Computed values

Sr₂ZnP₂ (#36), Zn-on-P antisite defect, 4a site at (0, 0.17, 0.72) / r²SCAN+rVV10 with HSE06 band edges (remark: further charges may be stable) / unpaired electrons (charge +3): 0.00 / unpaired electrons (charge +1): 0.00 / unpaired electrons (charge 0): 1 / unpaired electrons (charge -1): 2 / unpaired electrons (charge -2): 1
SrSeO₃ (#14), native O interstitial / r²SCAN+rVV10 with HSE06 band edges (remark: further charges may be stable) / transition level above valence band (0/-2): 3.44 eV / transition level below conduction band (0/-2): 2.45 eV
SrRh₂Ga₂ (#70), single arsenic impurity atom / r2SCAN (remark: it replaces Ga; with a chemical potential of -1.39 eV for the replaced atom) / heat of solution from its element: -1.76 eV
(001) MgGa₂V₃O₈ surface (#12), half a plane of Mg termination above Ga / r2SCAN / tensile surface stress averaged over directions: 0.2 N/m
(110) BaZn₂ surface (#15), Ba termination above Zn / r2SCAN / surface energy: 0.42 J/m²
MgSeO₃ (#62), neutral O-site vacancy, Wyckoff 4c, x = 0.07, y = 0.25, z = 0.82, oxygen-rich / r2SCAN / unrelaxed formation energy: 3.70 eV / change of net moment: 0.0 μB
Lu(SeO₃)F (#11), O-site vacancy, Wyckoff site 2e at 0.08, 0.25, 0.47, growth conditions giving the lowest defect formation energy / r²SCAN with HSE06 band edges (remark: further charges may be stable) / formation energy with Fermi level in mid gap: 1.68 eV
(101) MgZnSi₂As₄ surface (#82), half a plane of As termination above Mg, from the bulk band edges / r2SCAN / electron affinity: 3.16 eV